Calculated properties

r2SCAN predicts that Ca3V4O13 (C2/c) has a particle elongation (Gibbs–Wulff construction) of 1.28, an ECS flatness of 1.17, a percentage area of the main crystallographic form in the equilibrium habit of 64 %, a ⟨γ⟩_Wulff of 0.40 J m⁻² and a ΔE_f (5 nm particle) of -2.841 eV per atom.

r2SCAN gives Zr3AlN2 (P63/mmc, hexagonal) a particle elongation (Gibbs–Wulff construction) of 1.32, an ECS flatness of 1, a percentage area of the main crystallographic form in the equilibrium habit of 47 %, a ⟨γ⟩_Wulff of 1.827 J m⁻², a ΔE_f (5 nm particle) of -1.225 eV per atom and a particle sphericity from the Wulff construction of 0.93.

r2SCAN predicts that trirutile Ta2MgO6 has a particle elongation (Gibbs–Wulff construction) of 1.352, an ECS flatness of 1, a percentage area of the main crystallographic form in the equilibrium habit of 43 %, a ⟨γ⟩_Wulff of 1.26 J m⁻², a ΔE_f (5 nm particle) of -3.018 eV per atom and a particle sphericity from the Wulff construction of 0.92.

r2SCAN+rVV10 gives Ga9Pd2Lu3 (Immm, orthorhombic) a particle elongation (Gibbs–Wulff construction) of 1.04, an ECS flatness of 1, a percentage area of the main crystallographic form in the equilibrium habit of 28 %, a ⟨γ⟩_Wulff of 1.346 J m⁻², a ΔE_f (5 nm particle) of -0.481 eV per atom and a particle sphericity from the Wulff construction of 0.96.

r2SCAN predicts that Sc3SbSe2 (C2/c, monoclinic) has a particle elongation (Gibbs–Wulff construction) of 1, an ECS flatness of 1, a ⟨γ⟩_Wulff of 0.467 J m⁻², a ΔE_f (5 nm particle) of -1.470 eV per atom and a particle sphericity from the Wulff construction of 0.81.

r2SCAN predicts that PtGe2 (Pnnm) has a particle elongation (Gibbs–Wulff construction) of 1.08, an ECS flatness of 1.06, a percentage area of the main crystallographic form in the equilibrium habit of 31.1 %, a ⟨γ⟩_Wulff of 1.03 J m⁻², a ΔE_f (5 nm particle) of -0.179 eV per atom and a particle sphericity from the Wulff construction of 0.94.

r2SCAN predicts that ZnTe has a particle elongation (Gibbs–Wulff construction) of 1, an ECS flatness of 1, a percentage area of the main crystallographic form in the equilibrium habit of 100 %, a ⟨γ⟩_Wulff of 0.32 J m⁻², a ΔE_f (5 nm particle) of -0.492 eV per atom and a particle sphericity from the Wulff construction of 0.90. In the lab, it shows a surface energy of 0.56 J/m² ((110) face, fracture energy, fracture experiments).

r2SCAN predicts that CrMo4 (I4/m, tetragonal) has a particle elongation (Gibbs–Wulff construction) of 1, an ECS flatness of 1, a ⟨γ⟩_Wulff of 3.02 J m⁻², a ΔE_f (5 nm particle) of 0.449 eV per atom and a particle sphericity from the Wulff construction of 0.96.

vdW-DF3-opt2 predicts that IrCsP (P4/nmm, tetragonal) has a particle elongation (Gibbs–Wulff construction) of 1, an ECS flatness of 3.83, a percentage area of the main crystallographic form in the equilibrium habit of 63 %, a ⟨γ⟩_Wulff of 0.28 J m⁻², a ΔE_f (5 nm particle) of -0.461 eV per atom and a particle sphericity from the Wulff construction of 0.70.

r2SCAN predicts that C14 Ni3Nb2Si has a particle elongation (Gibbs–Wulff construction) of 1, an ECS flatness of 1, a ⟨γ⟩_Wulff of 2.57 J m⁻², a ΔE_f (5 nm particle) of -0.248 eV per atom and a particle sphericity from the Wulff construction of 0.98.

r2SCAN+rVV10 gives ZrSn2 (Fddd) a particle elongation (Gibbs–Wulff construction) of 1.16, an ECS flatness of 1.01, a percentage area of the main crystallographic form in the equilibrium habit of 34 %, a ⟨γ⟩_Wulff of 1.368 J m⁻², a ΔE_f (5 nm particle) of -0.254 eV per atom and a particle sphericity from the Wulff construction of 0.96.

r2SCAN+rVV10 gives zircon-type ZrSiO4 a particle elongation (Gibbs–Wulff construction) of 1.39, an ECS flatness of 1, a percentage area of the main crystallographic form in the equilibrium habit of 51 %, a ⟨γ⟩_Wulff of 1.55 J m⁻², a ΔE_f (5 nm particle) of -3.340 eV per atom and a particle sphericity from the Wulff construction of 0.902.